First-principles data

Si/Al(100) (single adatom) was studied in transition-state theory on r2SCAN+rVV10 (remark: this method missed its lab check on barriers; the prefactor is assumed, and may be tenfold off), where its Γex per path for adatom exchange with a surface atom at 25 °C equals 240 s⁻¹, its Γex per path for adatom exchange with a surface atom at 100 °C equals 28000 s⁻¹, its Γex per path for adatom exchange with a surface atom at 250 °C equals 6.6e+06 s⁻¹ and its Γex per path for adatom exchange with a surface atom at 400 °C equals 1.4e+08 s⁻¹.